CHNH2(ads) → CHNH(ads) + H(ads) on Al-terminated Ni2Al3(10-11) / rev-vdW-DF2 / transition-state N–H bond length for the bond being broken: 1.50 Å / imaginary frequency of the transition state (magnitude, rigid slab): 1209 cm⁻¹ / q_Bader(ads) at the TS: -1.96 e / ZPE(TS) − ZPE(reactant state): -0.21 eV
step in which adsorbed NH2 and adsorbed O react to give adsorbed NH and adsorbed OH on Al/Ru-terminated RuAl(110) / rev-vdW-DF2 / transition-state N–H bond length for the bond being broken: 1.42 Å / transition-state H–O distance for the bond being formed: 1.21 Å / imaginary frequency of the transition state (magnitude, rigid slab): 1416 cm⁻¹ / q_Bader(ads) at the TS: -1.62 e / ZPE(TS) − ZPE(reactant state): -0.16 eV
NH2* → NH* + H* on Al/Cu-terminated θ-CuAl2(101) / rev-vdW-DF2 / transition-state N–H bond length for the bond being broken: 1.52 Å / imaginary frequency of the transition state (magnitude, rigid slab): 1256 cm⁻¹ / q_Bader(ads) at the TS: -1.29 e / ZPE(TS) − ZPE(reactant state): -0.22 eV
conversion of surface-bound N2H4 to surface-bound NH2NH and one H adatom on Ir(211) with acac preadsorbed at an areal density of 1.6 nm⁻², 1.82 nm² cell, acac: acetylacetonate / rev-vdW-DF2 (remark: the layer has a lower arrangement that the search missed; the layer rearranges into a lower form than its reference; the search may have missed a lower arrangement of the layer) / transition-state N–H bond length for the bond being broken: 1.49 Å / imaginary frequency of the transition state (magnitude, rigid slab): 1022 cm⁻¹ / q_Bader(ads) at the TS: 0.05 e / ZPE(TS) − ZPE(reactant state): -0.24 eV